Calculated properties

## CsOH·3H2O (space group P21/c), self-trapped electron
r2SCAN+rVV10 results
remark: no self-trapped carrier was found
polaron binding energy: 0.00 eV

## hexagonal WS2 (tungsten disulfide) (space group P-6m2, #187), (0001)-oriented surface, terminated by S over W
r2SCAN+rVV10 results
computed surface band gap: 1.49 eV

## chalcopyrite BeSiAs2 (space group I-42d), interstitial Be
r2SCAN with HSE06 band edges results
zero-phonon line (ZPL) for electron capture at q = +2: 0.98 eV
relaxation energy E_rel (electron capture, initial charge +2): 0.43 eV
luminescence band maximum for radiative capture of an electron by the defect with charge +2: 0.55 eV
emission FWHM at 300 K for electron capture in charge state +2: 0.35 eV

## Cd2SeS (space group P-4m2), F on S's site, in the growth that favours it most
r2SCAN+rVV10 with HSE06 band edges results
remark: further charges may be stable
defect formation energy E^f for a mid-gap Fermi level: 0.55 eV

## cubic Cs2NaErCl6 (space group Fm-3m, #225), Cs_Na center
r2SCAN+rVV10 with HSE06 band edges results
remark: further charges may be stable
emission FWHM at 300 K for electron capture in charge state +1: 0.72 eV

## monoclinic VB2O4 (space group C2/c, #15), (010)-oriented surface, terminated by VO2 over 2 B, from the bulk band edges
r2SCAN+U results
electron affinity (EA): 0.98 eV

## α-quartz SiO2 (space group P3221), As on Si's site next to Zr on Si's site
DFT-HSE06 results
metastable (+1/0) donor level above the valence band: 4.34 eV
metastable (+1/0) donor level below the conduction band: 3.45 eV

## orthorhombic SrSnS3 (space group Pnma, #62), Sn_i center, growth conditions most conducive to defect formation
r2SCAN with HSE06 band edges results
remark: further charges may be stable
formation energy E_f of the defect with charge +4 for a Fermi level at the top of the valence band: 0.06 eV
formation energy E_f of the defect with charge +3 for a Fermi level at the top of the valence band: 0.41 eV
formation energy E_f of the defect with charge +2 for a Fermi level at the top of the valence band: 0.82 eV
formation energy E_f of the defect with charge +1 for a Fermi level at the top of the valence band: 2.05 eV
formation energy E_f of the defect with charge 0 for a Fermi level at the top of the valence band: 3.46 eV